Simulation summary

We ran r2SCAN+rVV10 on ZnSe(110) with a TbHg(100) overlayer, coincidence cell 2 (remark: this method failed a lab check: work of separation) and found that its work of separation is 2.09 J/m². When P63/mmc Zr(0001) on Pm-3m YAg(111) is calculated with r2SCAN+rVV10, the work of separation is 2.50 J/m², the shortest distance across is 2.76 Å and the contact potential is 0.883 eV. We ran r2SCAN+rVV10 on RbLaSe2(0001) with a Xe(111) overlayer and found that its work of separation is 0.118 J/m², its shortest distance across is 3.94 Å and its interface dipole is 0.283 eV. We ran r2SCAN+rVV10 on SiS2(110) with a BeTe(110) overlayer, coincidence cell 2 and found that its work of separation is 0.177 J/m², its shortest distance across is 3.42 Å and its interface dipole is 0.202 eV.